[DFT-HSE06] wurtzite AlN (space group P63mc), Mg on Al's site next to Mg on Al's site, charge -1, spin 1/2, about Cs symmetry, nucleus: Al with 4 N at 1.86 to 1.89 Å, 1.86 Å from the atom with the most spin, mean of 2 alike (remark: the isotropic part lacks core polarization): ²⁷Al principal hyperfine constant Aii (smallest in magnitude) = -24.8 MHz, intermediate-magnitude principal value of the ²⁷Al hyperfine tensor = -26.6 MHz, ²⁷Al principal hyperfine constant Aii (largest in magnitude) = -27.2 MHz
[DFT-HSE06] sapphire (Al2O3), substitutional Re impurity at the Al site, charge +2, spin 1, about C1 symmetry, nucleus: Al with 6 O at 1.81 to 2.05 Å, 2.9 Å from the atom with the most spin (remark: the isotropic part lacks core polarization): ²⁷Al principal hyperfine constant Aii (smallest in magnitude) = 7.67 MHz, intermediate-magnitude principal value of the ²⁷Al hyperfine tensor = 7.85 MHz, ²⁷Al principal hyperfine constant Aii (largest in magnitude) = 10.6 MHz